Calculated properties

1. P on Si's site with added H near the interface of SiO2 on Si0.75Ge0.25(001) strained to Si, 3.5 Å deep in Si₀.₇₅Ge₀.₂₅, measured from interface 1: DFT-HSE06 (remark: one site in one model; the passivant doesn't stay bonded at the defect) total spin magnetic moment (q = 0) 0.00 μB
2. Lu on Mo's site in free-standing monolayer 2H-MoS2: DFT-HSE06 (remark: such sites, shapes and spins missed their lab check) total spin magnetization for charge state -2 1 μB, d(Lu–S) to the nearest neighbour at q = -2 2.57 angstrom, Bader partial charge on the Lu atom, cell charge -2 1.74 e
3. V_O–F pair near the Al₂O₃/GaN(0001) heterointerface, a-Al₂O₃/GaN(0001) Ga-face, interface 1, 4.8 Å into the a-Al₂O₃: DFT-HSE06 (remark: one site in one model) total spin magnetic moment (q = +1) 0.00 μB, d_min of the F atom (bond to Al, q = +1) 1.766 angstrom, IAO partial charge on F (charge state +1) -0.48 e
4. Ga vacancy near the HfO₂/GaN(0001) interface, 1.6 Å into the GaN from interface 2 (N-face (0001̄) GaN against HfO₂), site bonded to 4 N: DFT-HSE06 (remark: one site in one model) total spin magnetic moment (q = 0) 1 μB, shortest N-N distance across the vacancy in charge state 0 1.33 angstrom, largest Hirshfeld atomic magnetic moment, on N, in charge state 0 0.50 μB
5. one C atom on free-standing monolayer h-BN with a four-atom hole (one N and its three neighbours), where it lands: HSE06-D3(BJ) on r2SCAN+rVV10 geometries (remark: bonds of the sheet break open) net spin magnetisation 0.00 μB, magnitude of the strongest oppositely oriented atomic moment, PAW-sphere integration 0.47 μB, largest local magnetic moment (magnitude, within the PAW sphere) 0.54 μB, calculated Γ-point band gap (68-atom sheet supercell) 0.91 eV
6. O vacancy–La complex (2 La in place of 2 neighbouring Hf) near the interface between monoclinic HfO₂(001) and amorphous SiO₂, 0.2 Å from interface 1 in m-HfO₂: DFT-HSE06 (remark: one site in one model) total spin magnetic moment (q = -2) 0.00 μB
7. one H2 molecule on free-standing graphene with a trivacancy, split apart and chemisorbed: rev-vdW-DF2 on r2SCAN+rVV10 geometries (remark: bonds of the sheet break open; one such state, which may not be the lowest) net spin magnetisation 1.76 μB
8. H interstitial near the o-HfO₂(100)/a-Al₂O₃ interface, on the a-Al₂O₃ side, 0.2 Å from interface 1, bonds: 1 O at charge +1, 2 Al at charge -1: DFT-HSE06 (remark: one site in one model) total spin magnetic moment (q = +1) 0.00 μB, d_min of the H atom (bond to O, q = +1) 0.982 angstrom, IAO partial charge on H (charge state +1) 0.38 e
9. an O vacancy near the interface of SiO2 on the polar faces of Al0.25Ga0.75N, 4.4 Å into the amorphous SiO2 from interface 1, the metal face, (0001), of Al0.25Ga0.75N against SiO2, at a site bonded to 2 Si: DFT-HSE06 (remark: one site in one model) total spin magnetic moment (q = +2) 0.00 μB, shortest Si-Si distance across the vacancy in charge state +2 5.26 angstrom
10. an O vacancy with 2 N in place of 2 O beside it near the interface of amorphous HfO2 on monolayer WS2, 1.1 Å into the amorphous HfO2 from interface 1: HSE06+D3(BJ) (remark: one site in one model; involves a charge at which two N have bonded as N2 or its anion; the defect moves or rebonds away from this site) total spin magnetic moment (q = +5) 1 μB, largest Hirshfeld atomic magnetic moment, on N, in charge state +5 0.35 μB
11. In vacancy near the interface of Al₂O₃ on cation-terminated In₀.₅Ga₀.₅As(001), 9.3 Å into the In0.5Ga0.5As from interface 2, the lower cation-terminated (001) face of In0.5Ga0.5As against Al2O3, at a site bonded to 4 As: DFT-HSE06 (remark: one site in one model) total spin magnetic moment (q = -1) 2 μB, shortest As-As distance across the vacancy in charge state -1 3.53 angstrom, largest Hirshfeld atomic magnetic moment, on As, in charge state -1 0.52 μB
12. an O vacancy with added H near the interface of Hf0.5Zr0.5O2/SiO2 on Si(001), 0.1 Å into the amorphous SiO2 from interface 2, the first interface of SiO2 with Hf0.5Zr0.5O2: DFT-HSE06 (remark: one site in one model) total spin magnetic moment (q = +1) 0.00 μB, d_min of the H atom (bond to Zr, q = +1) 1.972 angstrom, IAO partial charge on H (charge state +1) -0.34 e